P-42_1m BaSe3(001)/I-42m NiSi3P4(100) stack by r2SCAN+rVV10 with HSE06 band edges => valence-band offset (film minus the substrate) -1.23 eV, conduction-band offset (film minus the substrate) -0.28 eV
a-Al0.5P0.5O1.45N0.36–InGaAs2 interface by r2SCAN with hybrid band edges (remark: a learned potential made the glass; this method failed its lab check) => ΔE_c (insulator minus the semiconductor) 4.229 eV, ΔE_v (barrier for holes from the semiconductor into the insulator) 2.625 eV
a-HfO2 covered by crystalline Ni3Ru by DFT (r2SCAN) (remark: a learned potential made the glass) => work function Φ of the detached electrode 4.940 eV, unrelaxed work of adhesion 1.355 J/m²
a-Al2O3 covered by Tc3Ru by DFT (r2SCAN) (remark: a learned potential made the glass; this method failed a lab check: effective work function on HfO₂) => effective gate work function φ_m,eff 4.104 eV
P6/mmm ThNi2(10-11) on Pnnm RuAs2(010) by r2SCAN+rVV10 with HSE06 band edges (remark: this method failed a lab check: a barrier's change between two metals on one substrate) => φ_Bn 0.03 eV, φ_Bp 0.97 eV
P-62m Pd2Si(0001) on Pnma SrZnO2(001) by r2SCAN+rVV10 (remark: this method failed a lab check: work of separation) => interface separation energy 1.68 J/m²
P6_3/mmc Nd(0001)/R-3m Sr3P2O8(0001) by r2SCAN+rVV10 (remark: this method failed a lab check: work of separation) => interface separation energy 0.61 J/m²
a-Al0.7Zn0.3O1.35–GaN interface by dielectric-dependent PBE0 (remark: a learned potential made the glass) => calculated gate dielectric bandgap 6.051 eV
1L-InSe on a Ni(100) electrode by r2SCAN+rVV10 with HSE06 band edges (remark: the sheet didn't stay whole; this method failed a lab check: a barrier's change between two contacts, against spectra) => φ_Bn 0.506 eV, φ_Bp 1.906 eV
a-HfO2 covered by crystalline IrRu, with 7 O/nm² at the interface by r2SCAN with HSE06 band edges (remark: a learned potential made the glass; doubtful) => φ_Bp 2.10 eV
Nb6C5 on 6H-SiC(000-1) by DFT (r2SCAN) => interfacial energy σ 1.51 J/m²
TiB2 on AlGaN2(0001) by DFT (r2SCAN) => interfacial energy σ 0.74 J/m²
Fm-3m TiC(100)/Fm-3m CaF2(110) by r2SCAN+rVV10 => d_min (film–substrate) 2.08 angstrom, interface dipole Δ 1.65 eV
a-Al2O3 covered by In3Ca by DFT (r2SCAN) (remark: a learned potential made the glass; this method failed a lab check: effective work function on HfO₂) => effective gate work function φ_m,eff 3.446 eV
Be contact on GaN(10-10) by DFT (r2SCAN) => interfacial energy σ 0.42 J/m²
RhPb2 on β-Ga2O3(100) by DFT (r2SCAN) => interfacial energy σ 0.98 J/m²
P-3m1 Ti2O(01-11)/F-43m GaP(110) by r2SCAN+rVV10 => d_min (film–substrate) 2.49 angstrom, interface dipole Δ -1.23 eV
a-Al2O3 covered by Zr3Ni by DFT (r2SCAN) (remark: a learned potential made the glass; this method failed a lab check: effective work function on HfO₂) => effective gate work function φ_m,eff 3.678 eV
VNi2 on SiGe(001) by DFT (r2SCAN) => interfacial energy σ 0.21 J/m²
P6_3/mmc Mg(0001) on P-3m1 Pd3P2S8(0001) by r2SCAN+rVV10 with HSE06 band edges (remark: this method failed a lab check: a barrier's change between two metals on one substrate) => φ_Bn 0.51 eV, φ_Bp 2.01 eV
R-3m MoB2(10-14) on Fm-3m AgBr(100) by r2SCAN+rVV10 with HSE06 band edges (remark: this method failed a lab check: a barrier's change between two metals on one substrate) => φ_Bn 0.71 eV, φ_Bp 1.24 eV
I-42m Cu2CdSnTe4(101)/Cmcm CaSO4(100) stack by r2SCAN+rVV10 with HSE06 band edges => valence-band offset (film minus the substrate) 3.96 eV, conduction-band offset (film minus the substrate) -3.75 eV
YSi on ZnTe(001) by r2SCAN with HSE06 band edges (remark: this method failed a lab check: a barrier's change between two contacts on one III–V crystal; this method failed a lab check: a barrier's change between two nitrides or other such compounds on Si or Ge) => φ_Bn 0.67 eV, φ_Bp 1.29 eV
TiSi2 on Si(001), with segregated Hf by r2SCAN with HSE06 band edges (remark: this method failed its lab check) => φ_Bn 0.44 eV, φ_Bp 0.68 eV